Simulation summary

B3LYP-D4/C-PCM gives the intermediate in the aqueous cleavage of the Si-O bond of Si(OSi(OH)3)(OH)2-OSi(OH)3 (a cluster model of SiO2) by acid hydrolysis with H3O⁺ (3 further explicit waters, etchant at 1 mol/L, associative path; at this point: adduct) a Si-O distance (bond to the leaving group) of 1.701 Å. LAK + Boltzmann transport with a constant mean free path gives PbIn4Sr3 in Cmcm, No. 63 (r2SCAN structure, axes a < b < c) (remark: the same calculation in r2SCAN missed its lab check; the mean Hall coefficient's sign depends on the scattering that is assumed; so anisotropic that a polycrystal's value can lie far from the mean) an ordinary weak-field Hall coefficient at 295 K (negative if electron-like) (field along a) of -42.8 ×10⁻¹⁰ m³/C, an ordinary weak-field Hall coefficient at 295 K (negative if electron-like) (field along b) of -15.4 ×10⁻¹⁰ m³/C, an ordinary weak-field Hall coefficient at 295 K (negative if electron-like) (field along c) of 33.0 ×10⁻¹⁰ m³/C and an ordinary weak-field Hall coefficient at 295 K (negative if electron-like) (averaged over directions) of -8.40 ×10⁻¹⁰ m³/C. binary-encounter-Bethe (BEB) theory on Hartree-Fock orbitals with an ωB97M-V threshold predicts that gaseous RuF(OH) (name: fluoro(hydroxo)ruthenium) (remark: not checked against measurements; Hartree-Fock's electronic state may differ from DFT's) has a peak total electron-impact ionization cross section of 7.29 Å² and an electron energy at the peak of the ionization cross section of 98 eV. PBEsol ΔSCF on r²SCAN+rVV10 geometries gives a C atom (bonded to 2 H, C and S) of intact adsorbed EtSH on bare a-InGaZnO4 surface (coverage 0.86 per nm²) (remark: its lab check passed, but had no case like this; one small patch, and a learned potential made the glass; at best metastable, as a reacted form is lower) a core-level C 1s binding energy (from the vacuum level of the adsorbate-free surface, calibrated to one measured line) of 291.25 eV. RPBE + Boltzmann transport with electron-phonon scattering predicts that Heusler InAg2Li in Fm-3m, No. 225 (remark: the same calculation in r2SCAN missed its lab check) has a phonon-limited resistivity at 295 K of 8.95 μΩ cm and an electron mean free path at 295 K, as ρλ over the phonon-limited resistivity of 11.3 nm. rev-vdW-DF2 gives a single substitutional Ru impurity in the surface plane of Mo(111) (remark: this method missed its lab check on pure metals) a substitution energy (Ru taken from solid Ru, Mo returned to solid Mo) of -0.18 eV and a segregation energy (from the like site 5.2 Å deep, negative if this site is favored) of -0.73 eV. r²SCAN+rVV10 predicts that MoO2Cl2 adsorbed on a full inhibitor layer of pivalic acid (bound by tBuCOOH + NH2* → C5H9O2* + NH3; 3.4 per nm²) on a-Si3N4 with 4.3 NH2/nm² and 4.3 NH/nm² (1.16 nm² cell) (remark: one patch of a glass that a learned potential made; the slab has a lower form) has a shortest distance from the molecule's Mo to an inhibitor's H of 3.25 Å, a height of the precursor's Mo above the undisturbed layer's top heavy atom of 1.9 Å and a net Bader charge of the adsorbed molecule of -0.01 e. RPBE gives Rh2YSi2 in I4/mmm, No. 139 (remark: not checked against measurements) a ballistic conductance per area (across the (001) plane) of 0.582 ×10¹⁵ S/m², a ballistic conductance per area (across the (100) plane) of 0.431 ×10¹⁵ S/m², a ballistic conductance per area (across the (110) plane) of 0.420 ×10¹⁵ S/m², a ballistic conductance per area (across the (101) plane) of 0.453 ×10¹⁵ S/m², a ballistic conductance per area (across the (111) plane) of 0.442 ×10¹⁵ S/m² and a ballistic conductance per area (mean over all planes) of 0.485 ×10¹⁵ S/m². r²SCAN+rVV10 predicts that atomic N adsorbed on Ge(100)-(2×1), with one Cl on each dimer atom (coverage 0.78 per nm²) (remark: distant slab atoms move, so it may depend on the cell's size; a bond of the surface opens) has a shortest bond from adsorbate N to surface Ge of 1.89 Å. HSE06 on r²SCAN geometries gives an O atom (bonded to 4 In; 3.94 Å from the defect) at interstitial H (charge -1; as a hydroxyl; nearest metals Zn at 2.4 Å, In at 2.6 Å, In at 2.7 Å, In at 2.7 Å and In at 2.8 Å) in amorphous In-Ga-Zn oxide (In:Ga:Zn = 5:1:3) (remark: such values missed their lab check; a learned potential made the glass; it may ionize in a larger cell; metals trap two of the electrons, and in HSE06 such forms are almost never as stable as charge +1) a quadrupole coupling C_Q of ¹⁷O of 0.46 MHz. r²SCAN+rVV10 gives the reaction Si-N + H2O → Si-OH + H-N of one molecule with one Si-N bond in amorphous phase of Si2N2O (at one 1.75 Å bond picked as typical, with the attacked Si bonded to 1 O and 3 N, and the leaving N to 3 Si at angles of 87° and 134° to the bond) (remark: not checked against measurements; a learned potential made the glass; other bonds change too) an energy of the molecule beside the bond before it reacts (relative to the free gas and the empty glass) of 0.12 eV. PBE0-D3(BJ) gives the gas-phase reaction RuO4 → RuO2 + O2 (remark: not checked against measurements) a reaction enthalpy at 298 K of 264.9 kJ/mol and a reaction entropy at 298 K and 1 bar of 185 J/(mol K). r²SCAN + transition-state theory predicts that a-In-Ga-O (In:Ga = 1:5) containing an H_i defect (180-atom sample no. 6) (remark: a learned potential made the glass; the activation energy is too high, to judge by measurements) has a log10 of the defect's diffusivity in cm²/s (at 100 °C, Fermi level at the conduction band minimum, with trapping at charge -1) of -22.7, a log10 of the defect's diffusivity in cm²/s (at 200 °C, Fermi level at the conduction band minimum, with trapping at charge -1) of -18.3, a log10 of the defect's diffusivity in cm²/s (at 300 °C, Fermi level at the conduction band minimum, with trapping at charge -1) of -15.3 and a log10 of the defect's diffusivity in cm²/s (at 400 °C, Fermi level at the conduction band minimum, with trapping at charge -1) of -13.2. one-shot HSE06 on r²SCAN+rVV10 orbitals and geometries predicts that a substrate-free HfO2 film 5 cation layers thick, cut parallel to the (-111) plane of the monoclinic P21/c crystal (2×1 cell, bare) (remark: this method missed its lab check; the k-mesh can miss a band edge) has an ionisation energy (from the bulk band edge, mean of both faces) of 8.02 eV. PBE0-D3(BJ)/SMD//B3LYP-D4 gives the Ge-H cleavage reaction between the HF2⁻ anion and SiGe in aqueous media (cluster model: GeH(SiH3)F-H) (3 further explicit waters, etchant at 1 mol/L, an alternative to the lowest path found, direct path with no adduct) (remark: this method missed its lab check; ωB97M-V's barriers for Ge and SiGe are far above those from measured etch rates) a Gibbs energy barrier at 25 °C (largest rise from the reactants or any minimum reached first) of 122.3 kJ/mol. B3LYP-D4/C-PCM with no outer waters gives [Zn(HO2)2(H2O)3](aq) (trigonal bipyramidal, singlet, ligand bound by 2 O, protonated at O ×2; ligand, in any protonation state: peroxide) a bond length from Zn to the ligand's O of 1.972 Å, a shortest bond length from Zn to water of 2.123 Å and a longest bond length from Zn to water of 2.200 Å. r²SCAN molecular dynamics predicts that one impact of a neutral 25 eV Ar atom on initially adsorbate-free p(2×2) asymmetric-dimer Si(100) slab with F added at an areal density of 13.5 nm⁻² (incident along the normal, on a line that passes 1.99 Å from F 0.9 Å above the top and 1.23 Å from F 0.2 Å below the top, slab at 0 K, at the moment of the greatest force on the projectile) (remark: one trajectory, not a mean) has a force on the projectile of 15.5 eV/Å, a distance from the projectile to the nearest F atom of 1.77 Å, a depth of the projectile (below the host's highest atom, negative above it) of -0.70 Å and a kinetic energy of the projectile of 16.41 eV. LDA on r²SCAN+rVV10 geometries predicts that a substrate-free ZrO2 film 6 cation layers thick, cut parallel to the (-111) plane of the monoclinic P21/c crystal (bare, doped with 2 Al for Zr and 1 O vacancy per 44 Å² cell, dopants in the outermost cation layer) (remark: not checked against measurements) has a solution energy (taking up corundum and giving off monoclinic ZrO2) of 0.989 eV per Al and a change on doping in the vacuum-level step (face near the dopants minus far face) of 0.09 eV. ωB97M-V//ωB97X-D3(BJ) gives the gas-phase ion-pair formation e⁻ + AlMeBr → AlBr⁺ + CH3⁻ + e⁻ (remark: not checked against measurements) a thermochemical threshold energy at 0 K of 10.39 eV. B2GP-PLYP-D3(BJ)//ωB97X-D3(BJ) predicts that the gas-phase dissociative electron attachment e⁻ + AlMe3(CO) → AlMe2(CO) + CH3⁻ (remark: not checked against measurements) has a thermochemical threshold energy at 0 K of 3.04 eV. DFT (PBEsol) gives a NaCl-type SrO–BaO superlattice with (110) orientation (1 and 1 cation planes in turn, stress-free, space group P4mm, pseudocubic axes a ≤ b) (remark: not checked against measurements; functionals disagree on how polar it is) a mean polar displacement of Sr along a of 0.000 Å, a mean polar displacement of Sr along b of 0.000 Å and a mean polar displacement of Sr along c of 0.147 Å. ωB97M-V//ωB97X-D3(BJ) predicts that the gas-phase dissociative electron attachment e⁻ + SeMe(SiH3) → SeMe⁻ + SiH3 (remark: not checked against measurements) has a thermochemical threshold energy at 0 K of 1.45 eV. r²SCAN+rVV10 predicts that a short-circuited Pt(001)/BaTiO3(001)/Pt(001) capacitor with a tetragonal P4mm film (17 cation planes thick, ending in BaO, at -2% biaxial strain, fcc Pt strained to fit the film, abrupt single-domain model, planes counted from the interface that the polarization points away from) (remark: not checked against measurements) has a mean cation Bader charge in cation plane 7 of 1.56 e, a mean cation Bader charge in cation plane 8 of 2.27 e, a mean cation Bader charge in cation plane 9 of 1.56 e, a mean cation Bader charge in cation plane 10 of 2.27 e, a mean cation Bader charge in cation plane 11 of 1.56 e and a mean cation Bader charge in cation plane 12 of 2.27 e. r²SCAN+rVV10 predicts that the reaction H* + H* → H2(g) (recombinative desorption) at the two atoms of one dimer (Si-H and Si-H) on Si(001)-(2×1)-H surface, one Ge atom located just below the surface reaction site (2.36 nm² cell) has a zero-point correction to the activation barrier of -0.10 eV and a zero-point correction to the reaction energy (to the separated products) of -0.16 eV. optB88-vdW//rev-vdW-DF2 predicts that the reaction Ta(NH3)Cp(CO)2* → TaCp(CO)2* + NH3* on N-terminated ε-TaN(10-11) (remark: this method puts whole depositions too far uphill; a bond is so stretched that an adsorbate may be little more than its pieces; a pose with a barely broken bond is lower) has a reaction energy (each species adsorbed separately) of -0.89 eV. r²SCAN molecular dynamics gives one impact of a neutral 15 eV Ar atom on adsorbate-free W(110) (incident along the normal, on a line that passes 0.87 Å from W at the top and 0.84 Å from W 2.1 Å below the top, slab at 0 K, depths below the host's highest atom, negative above it) (remark: one trajectory, not a mean) a kinetic energy of the projectile (at 47.9 fs) of 5.86 eV, a kinetic energy of the projectile (at 59.5 fs) of 7.45 eV, a kinetic energy of the projectile (at 80 fs) of 9.01 eV, a kinetic energy of the projectile (at 89.8 fs) of 9.24 eV, a kinetic energy of the projectile (at 99.5 fs) of 9.33 eV and a kinetic energy of the projectile (at 118.8 fs) of 9.34 eV. r²SCAN+rVV10 gives one Na atom on free-standing monolayer h-BN with a single B vacancy, at 2% biaxial tension (at the transition state for passing through) a deformation energy of the sheet of 1.03 eV. rev-vdW-DF2//r²SCAN+rVV10 gives the removal of one surface atom as Ni(g) on initially bare Ni(110), after adsorbing 23.6 H per nm² (0.68 nm² cell) (remark: not checked against measurements; an upper bound; its electronic state is in doubt) a removal energy (at the easiest site found, with any ligands taken from the surface) of 5.26 eV. HSE06 ΔSCF on r²SCAN+rVV10 geometries predicts that a C atom (in C3H8AlO2; bonded to 3 H and C; one of 2 alike) of the adsorbed product of the step O-AlMe(OiPr)* + H2O → O-Al(OH)(OiPr)* + CH4 (earlier: AlMe2(OiPr) monomer binds at O-H and loses Me as CH4) on hydroxylated α-Al2O3(0001), with 15.3 bridging OH per nm² (coverage 0.73 per nm²) (remark: its lab check passed, but had no case like this; the product may have lower forms) has a core-level C 1s binding energy (from the vacuum level of the adsorbate-free surface, calibrated to one measured line) of 289.04 eV. PBEsol on r²SCAN geometries predicts that Si diffusion via vacancies in AlV2C in P63/mmc, No. 194 (on Al's site, paired with a vacancy of Al) (remark: the same calculation in r2SCAN missed its lab check; diffusion in real samples may be far faster) has an activation energy of diffusion with equilibrium vacancies (against bulk Al) of 3.61 eV. transition-state theory on r²SCAN+rVV10 gives the reaction MoO2Cl2 → MoO2Cl* + Cl* at a full inhibitor layer of butylphosphonic acid (bound by BuPO3H2 → PC4H10O3* + ½ H2; 5.7 per nm²) on bare Ru(0001) (1.57 nm² cell, gas at 10 Pa) (remark: not checked against measurements; an inhibitor lifts off the surface, over an unknown barrier; includes a rearrangement of the surface; the inhibitors move aside, over an unknown barrier; the reference layer relaxed to a lower form; the top may be a constrained point on the way into the layer; with estimated vibrations) a log10 of the reverse rate constant in s⁻¹ (400 °C) of 11.8. PBEsol ΔSCF on r²SCAN geometries gives an Al atom (bonded to 8 Ti at 2.65 to 2.92 Å; in the electrode's outer plane) in a stack of amorphous HfO2 film with Ti3AlC(001) top and bottom electrodes (remark: atoms' shifts narrowly missed their lab check; one small model of the interface; the stack's own moments are left out; the frozen core made Al's shifts 12% off in test molecules) a core-level Al 2p binding-energy shift (relative to the mean line inside the electrode) of -0.33 eV, an initial-state part of the Al 2p shift (relative to the mean line inside the electrode) of -0.18 eV and a final-state (screening) part of the Al 2p shift (relative to the mean line inside the electrode) of -0.15 eV.